LaMg4Cu (P-62m, No. 189) by r2SCAN → resistivity at 300 K (a) 76 μΩ cm, resistivity at 300 K (c) 19 μΩ cm
Rb2Au3 (Immm, No. 71) by r2SCAN → resistivity at 300 K (a) 16 μΩ cm, resistivity at 300 K (b) 11 μΩ cm, resistivity at 300 K (c) 72 μΩ cm
Hf2ZrN (Cmmm, No. 65) by r2SCAN → resistivity at 300 K (a) 35 μΩ cm, resistivity at 300 K (b) 22 μΩ cm, resistivity at 300 K (c) 21 μΩ cm
TbNiGe2 (Cmcm, No. 63) by r2SCAN → resistivity at 300 K (a) 21 μΩ cm, resistivity at 300 K (b) 42 μΩ cm, resistivity at 300 K (c) 22 μΩ cm
Nb3B4 (Immm, No. 71) by r2SCAN → resistivity at 300 K (a) 8.1 μΩ cm, resistivity at 300 K (b) 11 μΩ cm, resistivity at 300 K (c) 12 μΩ cm; vs lab value: resistivity 34 μΩ cm (298 K), resistivity 33.5 μΩ cm (300 K)
Ni2P (P-62m, No. 189) by r2SCAN → resistivity at 300 K (a) 40 μΩ cm, resistivity at 300 K (c) 44 μΩ cm; vs lab value: resistivity 32 μΩ cm (293 K)
CaLaPt2 (Amm2, No. 38) by r2SCAN → resistivity at 300 K (a) 17 μΩ cm, resistivity at 300 K (b) 18 μΩ cm, resistivity at 300 K (c) 24 μΩ cm
BaPdSn3 (I4mm) by r2SCAN → resistivity at 300 K (a) 17 μΩ cm, resistivity at 300 K (c) 28 μΩ cm
BaAuSn3 (I4mm) by PBEsol+SOC → resistivity at 300 K (a) 15 μΩ cm, resistivity at 300 K (c) 77 μΩ cm
Sc2CoAl4Si2 (I4/mmm, No. 139) by r2SCAN → resistivity at 300 K (a) 16 μΩ cm, resistivity at 300 K (c) 45 μΩ cm
Sc5Rh4Si10 (P4/mbm, No. 127) by PBEsol → resistivity at 300 K (a) 200 μΩ cm, resistivity at 300 K (c) 46 μΩ cm
LaRhSi2 (Cmcm, No. 63) by r2SCAN → resistivity at 300 K (a) 32 μΩ cm, resistivity at 300 K (b) 110 μΩ cm, resistivity at 300 K (c) 25 μΩ cm